HfSiO4 [I41/amd], Zn on Hf's site, net spin 1 μB at charge +1 and 0 μB at charge 0; r2SCAN (remark: the same atoms are lower as another defect; the spin is unsure; one charge would lose its carrier to a band; such barriers missed their lab check, and real ones can be far lower); classical capture barrier from the configuration-coordinate curves (hole capture at charge 0): 0.15 eV
diamond cubic silicon, carbon–platinum defect pair (C_Si–Pt_Si), total magnetic moment 0 μB for q = 0 and 1 μB for q = -1; HISS (remark: from an extrapolated curve; such barriers missed their lab check, and real ones can be far lower); classical capture barrier from the configuration-coordinate curves (electron capture at charge 0): 0.07 eV
β-silicon nitride [P6_3/m], aluminum–silicon defect pair (Al_Si–Si_N), at the N site with 3 Si neighbors (average distance 1.73 Å), spin moment 1 μB in the +1 charge state and 0 μB in the 0 charge state; HISS (remark: one charge is never the lowest (negative U); the pair isn't bound at some charges; such barriers missed their lab check, and real ones can be far lower); classical capture barrier from the configuration-coordinate curves (hole capture at charge 0): 0.58 eV; Marcus capture barrier (hole capture at charge 0): 0.32 eV
rutile tin dioxide [P4_2/mnm], iridium substituting for tin (Ir_Sn), total magnetic moment 1 μB for q = +2 and 2 μB for q = +1; r2SCAN (remark: one charge would lose its carrier to a band; such barriers missed their lab check, and real ones can be far lower); classical capture barrier from the configuration-coordinate curves (electron capture at charge +2): 0.65 eV; classical capture barrier from the configuration-coordinate curves (hole capture at charge +1): 0.26 eV
cubic yttrium oxide, nitrogen substituting for oxygen (N_O), total magnetic moment 1 μB for q = +2 and 0 μB for q = +1; HISS (remark: one charge is never the lowest (negative U); the spin is unsure; the host also self-traps holes; such barriers missed their lab check, and real ones can be far lower); classical capture barrier from the configuration-coordinate curves (hole capture at charge +1): 0.29 eV; Marcus capture barrier (hole capture at charge +1): 0.30 eV
2H-WS2 [P63/mmc], interstitial H, net spin 0 μB at charge +1 and 1 μB at charge 0, in a metastable form at charge +1; HSE06 (remark: one vibration describes it poorly; such barriers missed their lab check, and real ones can be far lower); classical capture barrier from the configuration-coordinate curves (hole capture at charge 0): 0.20 eV
ordered Hf0.5Zr0.5O2 [Pc], carbon–hydrogen defect pair (C_O–H_i), 2Hf+1Zr-coordinated O site (mean 2.11 Å), net spin polarization 1 μB in the 0 charge state and 0 μB in the -1 charge state, -1 state taken in its metastable configuration; DD-r²SCAN (remark: one charge is never the lowest (negative U); the host also self-traps holes; from an extrapolated curve; such barriers missed their lab check, and real ones can be far lower); classical capture barrier from the configuration-coordinate curves (hole capture at charge -1): 1.34 eV
rutile TiO2 [P42/mnm], Cu on Ti's site, net spin 2 μB at charge -1 and 1 μB at charge -2; r2SCAN (remark: depends on the cell's size; from an extrapolated curve; such barriers missed their lab check, and real ones can be far lower); classical capture barrier from the configuration-coordinate curves (electron capture at charge -1): 0.39 eV